formula  case  theory  Hirshfeld charge of the tellurium atom [e]  Hirshfeld spin population on the Te atom
gaseous TeH(NiPr2)⁻  doublet, in loosely held pieces, anion of: (diisopropylamido)hydridotellurium  ωB97X-D3(BJ)  -0.74  0.00